Simulation summary

DFT-r2SCAN run on Gd2Fe2I (P63/mmc, No. 194), 155Gd Mössbauer resonance finished: isomer shift against a source in SmPd3 (Gd) = 0.25 mm/s, quadrupole coupling (Gd) = 1.04 mm/s, field gradient Vzz (Gd) = 2.36 ×10²¹ V/m², field gradient's asymmetry (Gd) = 0.00
DFT-r2SCAN run on GdBiCu2O2Se2 (P4mm, No. 99), 155Gd Mössbauer resonance finished: isomer shift against a source in SmPd3 (Gd) = 0.53 mm/s, quadrupole coupling (Gd) = 4.34 mm/s, field gradient Vzz (Gd) = 9.86 ×10²¹ V/m², field gradient's asymmetry (Gd) = 0.00